Simulation summary

ZrWMo14 (Cmmm, no. 65)
functional: DFT-r2SCAN
DOS at the Fermi level: 0.49 per eV per atom

Mg4Ag3Bi (R-3m)
functional: DFT-r2SCAN
volume per atom: 20.6 Å3/atom

Ba2HoPaSb4 (P2/m, no. 10)
functional: r2SCAN+rVV10 shifted to the HSE06 gap
zero-frequency electronic refractive index: 3.99
high-frequency relative permittivity: 15.9
real refractive index (589 nm): 3.15
birefringence in the long-wavelength limit: 0.291
birefringence (λ = 589 nm): 0.594
direct absorption onset at α = 1 μm⁻¹: 0.51 eV

CaMg3 (Cmcm)
functional: DFT-r2SCAN
interband imaginary permittivity ε″ at 0.5 eV: 147
interband imaginary permittivity ε″ at 0.75 eV: 53
interband imaginary permittivity ε″ at 1 eV: 25
interband imaginary permittivity ε″ at 1.25 eV: 23
interband imaginary permittivity ε″ at 1.5 eV: 13
interband imaginary permittivity ε″ at 2 eV: 7.5

Ir2PtB2 (I4/mmm, no. 139)
functional: DFT-r2SCAN
Re(ε) at 633 nm: -6.3
imaginary part of the dielectric function at 633 nm: 22

CsGe (I4_1/acd, no. 142)
functional: DFT-r2SCAN
B_0: 15 GPa

TaPdAu2 (P2_1/m, no. 11)
functional: DFT-r2SCAN
Pd quadrupolar coupling constant C_Q (absolute value): 79.6 MHz
max. NQR freq. (Pd): 22.5 MHz

CaAu11Si (C2/m, no. 12)
functional: DFT-r2SCAN
ρλ figure of merit along the worst transport axis: 18.0 ×10⁻¹⁶ Ω m²

AgZn3 (Pmmn, no. 59)
functional: DFT-r2SCAN
volume-normalised absorption cross-section of a small spherical particle in water over 400–700 nm: 9.0 μm²/μm³
volume-normalised absorption cross-section of a small spherical particle in water over 700–1350 nm: 4.6 μm²/μm³

Ni3Sn2V(PO4)6 (R3)
functional: r2SCAN+U
ab-plane hole mass: 40 mₑ

Ba2Ru3O8 (C2/m, no. 12)
functional: DFT-r2SCAN
average QTAIM atomic volume of Ba: 25.5 Å3
average QTAIM atomic volume of Ru: 11.7 Å3
average QTAIM atomic volume of O: 13.5 Å3

alpha-CsSO2F (Pnma, no. 62)
functional: DFT-r2SCAN
electron density-of-states effective mass: 8.5 mₑ
effective density of states at the conduction band edge at 300 K: 6.2e+20 cm⁻³
ΔE to next CB: 0.00 eV
m_h*: 8.3 mₑ
hole DOS effective mass: 8.0 mₑ
effective valence band density of states (300 K): 5.6e+20 cm⁻³

RbPbCuS2 (P2/c, no. 13)
functional: r2SCAN+rVV10
principal EFG component V_zz at the Rb site: 1.24 ×10²¹ V/m²
EFG asymmetry (Rb): 0.42
Rb quadrupolar coupling constant C_Q (absolute value): 4.02 MHz
max. NQR freq. (Rb): 2.07 MHz
principal EFG component V_zz at the Pb site: 31.1 ×10²¹ V/m²
EFG asymmetry (Pb): 0.02

C8H20S2Si2 (P-1, no. 2)
functional: r2SCAN+rVV10
ΔE(VB1–VB2): 0.00 eV

Sr3Cu2As4 (C2/m, no. 12)
functional: DFT-r2SCAN
average partial charge on strontium by Bader partitioning: 1.44 e
average partial charge on copper by Bader partitioning: -0.09 e
average partial charge on arsenic by Bader partitioning: -1.03 e

Sm2SiO4Te (P21/c)
functional: DFT-r2SCAN
average partial charge on samarium by Bader partitioning: 2.14 e
average partial charge on silicon by Bader partitioning: 3.30 e
average partial charge on oxygen by Bader partitioning: -1.59 e
average partial charge on tellurium by Bader partitioning: -1.22 e

K2LiAlP2 (Ibam, no. 72)
functional: DFT-r2SCAN
shear modulus μ: 21.0 GPa
Young's modulus: 51.5 GPa
Poisson coefficient: 0.23
density: 2.09 g/cm³
incompressibility K: 30.8 GPa
universal elastic anisotropy index: 0.73

BaSr2WN4 (Pbca)
functional: DFT-r2SCAN
average partial charge on barium by Bader partitioning: 1.43 e
average partial charge on strontium by Bader partitioning: 1.50 e
average partial charge on tungsten by Bader partitioning: 2.25 e
average partial charge on nitrogen by Bader partitioning: -1.67 e

Mg4ZnSn (R-3m, no. 166)
functional: DFT-r2SCAN
ω_p: 5.23 eV
√⟨v_F²⟩: 8.18 ×10⁵ m/s
ρλ: 15.7 ×10⁻¹⁶ Ω m²
lowest Drude plasma frequency: 5.19 eV
max. plasma freq.: 5.25 eV
product of resistivity and electron mean free path along the most favourable axis: 15.3 ×10⁻¹⁶ Ω m²

CaTiF5 (P2_1/c, no. 14)
functional: r2SCAN+U
E_form: -3.92 eV atom⁻¹

BaBe2AsP (I4mm, no. 107)
functional: DFT-HSE06
calculated smallest valence-to-conduction band separation at the same k-point: 0.82 eV
calculated band gap with SOC: 0.63 eV

TlIn2AcBr6 (R3)
functional: r2SCAN+rVV10
conduction-band effective mass parallel to the ab plane: 1.7 mₑ
effective mass of electrons along the crystallographic c axis: 1.1 mₑ

TmMn2 (P6_3/mmc, no. 194)
functional: DFT-r2SCAN
remark: metallic, and in good metals electrons carry most of the heat
ratio of bulk modulus to shear modulus: 1.27
longitudinal elastic wave velocity (v_l): 3.86 km/s
speed of sound (transverse waves): 2.39 km/s
average acoustic velocity: 2.64 km/s
T_D: 293 K
lower limit of lattice thermal conductivity: 0.67 W m⁻¹ K⁻¹

Hf3NbC4 (Cmmm, no. 65)
functional: DFT-r2SCAN
shortest Nb–C distance: 2.27 angstrom
shortest Hf–C distance: 2.29 angstrom

Ti4Ge(PO4)6 (R3)
functional: r2SCAN+U
Ti 3d PDOS per atom integrated over occupied states: 1.9
VBM-referenced center of mass of the occupied Ti 3d partial DOS: -3.88 eV
Ge 4s PDOS per atom integrated over occupied states: 1.7
VBM-referenced center of mass of the occupied Ge 4s partial DOS: -3.69 eV
Ge 4p PDOS per atom integrated over occupied states: 1.1
VBM-referenced center of mass of the occupied Ge 4p partial DOS: -2.95 eV

Sc2ZrAu2 (P4/mbm)
functional: DFT-r2SCAN
ω_p: 2.35 eV
√⟨v_F²⟩: 2.40 ×10⁵ m/s
ρλ: 23.1 ×10⁻¹⁶ Ω m²
lowest Drude plasma frequency: 2.29 eV
max. plasma freq.: 2.47 eV
product of resistivity and electron mean free path along the most favourable axis: 22.5 ×10⁻¹⁶ Ω m²

Ca3PtGa3Ge2 (P-62m)
functional: DFT-r2SCAN
average partial charge on calcium by Bader partitioning: 1.35 e
average partial charge on platinum by Bader partitioning: -1.56 e
average partial charge on gallium by Bader partitioning: 0.07 e
average partial charge on germanium by Bader partitioning: -1.35 e

BaAl2S4 (Cccm, no. 66)
functional: r2SCAN+rVV10
ΔE(VB1–VB2): 0.00 eV

HfPd6Te (P4/mmm, no. 123)
functional: DFT-r2SCAN
E_form: -0.54 eV atom⁻¹

Sc3RhIr2Sn3 (P-62m, no. 189)
functional: DFT-r2SCAN
unscreened intraband plasma energy: 3.56 eV
unscreened plasma energy (minimum over polarisation directions): 2.87 eV
energy of the lowest plasmon mode: 1.32 eV
width of the transparent window on the high-energy side of the plasmon: 0.00 eV
fraction of incident sunlight absorbed by an opaque specimen: 51 %
T_lum (film thickness 10 nm): 22 %

Li4CoAlO6 (C2)
functional: r2SCAN+U
shortest Co–O distance: 1.85 angstrom
shortest Al–O distance: 1.89 angstrom
shortest Li–O distance: 1.97 angstrom

Ti5AlTe2 (I4/mcm)
functional: DFT-r2SCAN
Ti 3d PDOS per atom integrated over occupied states: 3.1
occupied Ti 3d band centre relative to E_F: -1.49 eV
Al 3p PDOS per atom integrated over occupied states: 2.6
occupied Al 3p band centre relative to E_F: -2.71 eV
Te 5s PDOS per atom integrated over occupied states: 1.6
occupied Te 5s band centre relative to E_F: -13.26 eV